Simulation summary

| Formula | Space group | Case | Method | Remark | Li–Ge distance for the 2 nearest Ge atoms among the neighbors of Li and of its initial site [Å] | Distance r(Li–Ge) to the 3rd nearest of the Ge atoms adjacent to Li or to its site before relaxation [Å] | Li–Ge distance (4th to 6th nearest Ge among the neighbors of Li and of its initial site) [Å] | d(Li–Ge) for the 7th closest Ge atom among the neighbours of Li and of its initial site [Å] | Li–Ge distance (8th to 9th nearest Ge among the neighbors of Li and of its initial site) [Å] | d(Li–Ge) for the 10th closest Ge atom among the neighbours of Li and of its initial site [Å] |
|---|---|---|---|---|---|---|---|---|---|---|
| diamond-cubic Ge | Fd-3m, #227 | Li_Ge defect, charge state -3, Li relaxed off-center, resembling an interstitial–vacancy pair | r2SCAN | rough, as its electronic state depends on the k-points | 2.49 | 2.51 | 2.64 | 3.01 | 3.04 | 4.01 |